Computed values

Q: What does r²SCAN+rVV10 give for C7H6O4 [P-1]?
A: The mean electron mass is 2.70 electron masses.

Q: What does r²SCAN+rVV10 give for C13H14FNO6 [P-1]?
A: The mean electron mass is 9.10 electron masses.

Q: What does r²SCAN give for Cu4O(PO4)2 [P-1]?
A: The mean electron mass is 12.00 electron masses.

Task: estimate the r²SCAN result for ordered PbZr0.5Ti0.5O3 [Cc].
Answer: mean electron mass 3.50 electron masses

Task: estimate the r²SCAN+rVV10 result for LiPd2S3 [R-3m].
Answer: mean electron mass 0.34 electron masses

Q: What does r²SCAN+rVV10 give for Rb6Cl5F [C2/m]?
A: The mean electron mass is 0.44 electron masses.

Q: What does r²SCAN give for BaU2N4 [Fd-3m]?
A: The mean electron mass is 1.60 electron masses.

Task: estimate the r²SCAN result for Sr4GeN4 [C2/c].
Answer: mean electron mass 0.31 electron masses

Task: estimate the r²SCAN result for BaPt(AsO4)2 [C2/m].
Answer: mean electron mass 1.80 electron masses

Task: estimate the r²SCAN+rVV10 result for BaAl2S4 [Cccm].
Answer: mean electron mass 0.67 electron masses

Task: estimate the r²SCAN result for GeS [P212121].
Answer: mean electron mass 0.36 electron masses

Task: estimate the r²SCAN+U result for K2FeCl2F2 [C2/m].
Answer: mean electron mass 1.40 electron masses

Q: What does r²SCAN+rVV10 give for C17H16N4O2 [P-1]?
A: The mean electron mass is 2.20 electron masses.

Q: What does r²SCAN give for EuAl2O(BO3)2 [R32]?
A: The mean electron mass is 0.55 electron masses.

Task: estimate the r²SCAN result for NbTe3O9 [Cc].
Answer: mean electron mass 1.80 electron masses

Q: What does r²SCAN+U+rVV10 give for ordered Cs0.5Rb0.5CoCl4 [P-1]?
A: The mean electron mass is 47.00 electron masses.

Task: estimate the r²SCAN+rVV10 result for C13H18Cl2FeN4O [P1].
Answer: mean electron mass 39.00 electron masses

Q: What does r²SCAN give for Mn2TiS4 [C2/m]?
A: The mean electron mass is 0.78 electron masses.

Q: What does r²SCAN+rVV10 give for LaAuSnTe3 [P21/m]?
A: The mean electron mass is 0.31 electron masses.

Q: What does r²SCAN give for NaOsO2F2 [P21/c]?
A: The mean electron mass is 1.90 electron masses.

Task: estimate the r²SCAN result for YCuGeSe3 [Cmcm].
Answer: mean electron mass 0.43 electron masses

Q: What does r²SCAN+U+rVV10 give for NiFe2I6Br2 [P-3]?
A: The mean electron mass is 4.50 electron masses.

Q: What does r²SCAN+U+rVV10 give for Cs2PbFeBr6 [Immm]?
A: The mean electron mass is 1.60 electron masses.

Task: estimate the r²SCAN result for strontium gallate [P21].
Answer: mean electron mass 0.38 electron masses